Calculated properties

crystal & case & functional & remark & result \\
\hline
amorphous La2Si2O7 network & reaction Si-O + HBr → Si-Br + H-O of one molecule with one Si-O bond, one typical scissile bond of 1.66 Å in the bare host, first coordination shell of the Si to be attacked: 4 O, of the leaving O: 2 Si subtending 118° & r2SCAN+rVV10 & a learned potential made the glass & Bader charge of the attacked Si 3.21 e; Bader charge of the leaving O -1.65 e \\
a-SiBCN (8 at.% H, Si28B24N54C8H10 supercell) & reaction Si-C + CH3OH → Si-OCH3 + H-C of one molecule with one Si-C bond, single representative site before gas exposure, Si-C length 1.81 Å, attacked Si coordination 2 N + 2 C, leaving C coordination 2 B + 2 Si, angles at C of 81, 104 and 132 deg to the bond & r2SCAN+rVV10 & the glass is a bond-switching model & Bader charge of the attacked Si 2.94 e; Bader charge of the leaving C -2.72 e \\
amorphous Si4O5N2 network & reaction Si-N + HBr → Si-Br + H-N of one molecule with one Si-N bond, activated complex, typical bond of 1.73 Å, Si bonded to 2 O and 2 N, leaving N to 3 Si at 123° and 125° to it & r2SCAN+rVV10 & a learned potential made the glass; the attacked bond doesn't fully break & Bader charge of the attacked Si 3.16 e; Bader charge of the leaving N -2.16 e; Bader charge of the molecule's Br -0.53 e; Bader charge of the transferred H 0.41 e \\
amorphous Hf2Si2O5N2 network & reaction Si-O + HBr → Si-Br + H-O of one molecule with one Si-O bond, molecule in place ahead of cleavage of one typical 1.67 Å bond, between the attacked Si center with 2 O and 2 N ligands and a leaving O shared by 2 Si at an angle of 129 degrees & r2SCAN+rVV10 & a learned potential made the glass; other bonds change too & Bader charge of the attacked Si 3.14 e; Bader charge of the leaving O -1.63 e; Bader charge of the molecule's Br -0.11 e; Bader charge of the transferred H 0.09 e \\